Simulation summary

Formula, Symmetry, System, Functional, Mean density of states in a window of roughly ±0.4 eV centred on E_F [states/eV per atom]
TiMo3Te8, P-6m2, "neutral native Ti interstitial (Ti_i), supercell of 36 atoms", HSE06, 0.137
NbMoSn4, I4/mcm, "Pb substituting for Sn (Pb_Sn), 1/16 substitution", rev-vdW-DF2, 0.599